Compound  Symmetry  System  Theory  Result
Pt3TeS2Se3  -  sheet, -1% biaxial strain in its plane  LDA  ionization energy 5.78 eV
InS (indium(II) sulfide)  -  2D sheet, uniaxial ε = +1.5% along the shortest lattice translation  r2SCAN+D3(BJ)  ionization energy 6.64 eV
In2BAs3  P3m1, No. 156  +1% strain along [0001], no Poisson relaxation  GGA-PBEsol  average nearest-neighbor distance 2.364 angstrom; minimum first-shell distance around In 2.560 angstrom; maximum first-shell bond length around indium 2.640 angstrom
AlB2N3  P3m1  -  rVV10  theoretical VBM–CBM gap 0.00 eV